| compound | symmetry | system | theory | remark | pair binding energy (positive when binding is favorable) [eV] |
|---|---|---|---|---|---|
| Cu | Fm-3m | interstitial hydrogen atom paired with a substitutional sulfur atom on the copper site, separated by 3.19 Å, 3 host atoms adjacent to both, 6 Cu around H, 108-site supercell | PBEsol on rescaled r2SCAN geometries | not checked against measurements | 0.007 |